optB86b-vdW gives a 5-layer stack of WSe2 in AbA BcB CbC BcB AbA stacking (sites lettered from the bottom, anions in capitals) (remark: not checked against measurements) a change in average atomic-site electrostatic potential from layer 1 to layer 2 (numbered from the bottom up) of -40.3 mV, a change in average atomic-site electrostatic potential from layer 2 to layer 3 (numbered from the bottom up) of -0.9 mV, a change in average atomic-site electrostatic potential from layer 3 to layer 4 (numbered from the bottom up) of 0.9 mV and a change in average atomic-site electrostatic potential from layer 4 to layer 5 (numbered from the bottom up) of 40.3 mV.

rev-vdW-DF2 gives a 5-layer stack of WS2 in AbA CaC BcB CbC BaB stacking (sites lettered from the bottom, anions in capitals) (remark: not checked against measurements) a change in average atomic-site electrostatic potential from layer 1 to layer 2 (numbered from the bottom up) of 68.9 mV, a change in average atomic-site electrostatic potential from layer 2 to layer 3 (numbered from the bottom up) of 60.7 mV, a change in average atomic-site electrostatic potential from layer 3 to layer 4 (numbered from the bottom up) of -0.1 mV and a change in average atomic-site electrostatic potential from layer 4 to layer 5 (numbered from the bottom up) of -68.3 mV.